Computed values

Hf3Ni5 (Cmcm, orthorhombic); DFT (r2SCAN); formation energy per atom: -0.47 eV/atom
Bi11CrF36 (C2, monoclinic); DFT (PBEsol); formation energy per atom: -2.40 eV/atom
Mn3As2 (C2/m, monoclinic); DFT (r2SCAN); formation energy per atom: -0.40 eV/atom
pyrophanite (manganese(II) titanate); r2SCAN+U+rVV10; formation energy per atom: -2.85 eV/atom [lab value: formation enthalpy = -1350.7 kJ/mol (pyrophanite, 298 K)]
Cs2AgIn3F12 (R-3m); r2SCAN+rVV10; formation energy per atom: -2.73 eV/atom
UCCl (C2/m); r2SCAN+rVV10; formation energy per atom: -1.21 eV/atom
Tl3SbS3 (R3m, rhombohedral); DFT (r2SCAN); formation energy per atom: -0.43 eV/atom
BiCdS2Cl (Pnma, orthorhombic); r2SCAN+rVV10; formation energy per atom: -0.84 eV/atom
Sr4Nb2O9 (P63/m); DFT (r2SCAN); formation energy per atom: -3.18 eV/atom
Bi2Si3O9 (P63/m, hexagonal); hybrid DFT (HSE06); formation energy per atom: -2.32 eV/atom
La2Pt2O7 (Fd-3m, cubic); DFT (r2SCAN); formation energy per atom: -2.13 eV/atom
MgIn2SnO6 (R3, rhombohedral); DFT (r2SCAN); formation energy per atom: -2.07 eV/atom
ScIr2Ga7 (I4/mmm, tetragonal); r2SCAN+rVV10; formation energy per atom: -0.50 eV/atom
YZr3N4 (Pm-3m); r2SCAN+rVV10; formation energy per atom: -1.99 eV/atom
Sc2Ni3P4 (P-4m2); DFT (r2SCAN); formation energy per atom: -1.04 eV/atom
Mo2MnB2 (P4/mbm); DFT (r2SCAN); formation energy per atom: -0.50 eV/atom
Ag2H3C6O4SCl (P21/c, monoclinic); r2SCAN+rVV10; formation energy per atom: -0.36 eV/atom
RbHf5Te8 (C2/m); DFT (r2SCAN); formation energy per atom: -0.97 eV/atom
Mg3CoV16O36 (I4); r2SCAN+U; formation energy per atom: -2.44 eV/atom
weberite-type calcium pyroantimonate; hybrid DFT (HSE06); formation energy per atom: -2.18 eV/atom
ScZrMnCo3 (R3m, rhombohedral); DFT (r2SCAN); formation energy per atom: -0.26 eV/atom
Hg16Cd16O31Se (Cm, monoclinic); r2SCANh; formation energy per atom: -0.81 eV/atom
Li3Hg3Sn (Cmmm, orthorhombic); r2SCAN+rVV10; formation energy per atom: -0.29 eV/atom
Sr2MgUO6 (P21/c); hybrid DFT (HSE06); formation energy per atom: -3.17 eV/atom
Ti3GeO8 (P2/m, monoclinic); DFT (r2SCAN); formation energy per atom: -2.94 eV/atom
SrEr2O4 (Pnma, orthorhombic); hybrid DFT (HSE06); formation energy per atom: -3.50 eV/atom
Cd2Ge2AsP3 (C2); r2SCAN+rVV10; formation energy per atom: -0.15 eV/atom
Ag8Cd15Al8ReO32 (P1, triclinic); DFT (r2SCAN); formation energy per atom: -1.59 eV/atom
CoNi12Ge3 (P4/mmm, tetragonal); DFT (LDA); formation energy per atom: -0.24 eV/atom
Sr3MnTiO7 (I4mm, tetragonal); r2SCAN+U; formation energy per atom: -3.03 eV/atom
Y2TlTe (Cmcm, orthorhombic); r2SCANh; formation energy per atom: -1.09 eV/atom
Ti12Ge6Si6B (Pm, monoclinic), NSP calculation; DFT (r2SCAN); formation energy per atom: -0.63 eV/atom